First-principles data

When F bound to the Ta vacancy in tantalum nitride Ta4N5 [I4/m, #87] is calculated with r2SCAN+rVV10 on rescaled r2SCAN geometries (remark: not checked against measurements), the log₁₀ c_v for 50% F trapping at 100 °C (c_v in vacancies per host atom) is -13.4, the log₁₀ c_v for 50% F trapping at 400 °C (c_v in vacancies per host atom) is -7.6 and the log₁₀ c_v for 50% F trapping at 800 °C (c_v in vacancies per host atom) is -4.9.
When F bound to the B vacancy in hafnium diboride (HfB2) [P6/mmm, #191] is calculated with r²SCAN (remark: not checked against measurements), the log₁₀ c_v for 50% F trapping at 100 °C (c_v in vacancies per host atom) is -44.3, the log₁₀ c_v for 50% F trapping at 400 °C (c_v in vacancies per host atom) is -24.8 and the log₁₀ c_v for 50% F trapping at 800 °C (c_v in vacancies per host atom) is -15.7.
We ran RPBE on rescaled r2SCAN geometries on F bound to the Al vacancy in titanium aluminum carbide Ti2AlC [P6_3/mmc, #194] (remark: not checked against measurements) and found that its log₁₀ c_v for 50% F trapping at 100 °C (c_v in vacancies per host atom) is -22.9, its log₁₀ c_v for 50% F trapping at 400 °C (c_v in vacancies per host atom) is -12.8 and its log₁₀ c_v for 50% F trapping at 800 °C (c_v in vacancies per host atom) is -8.2.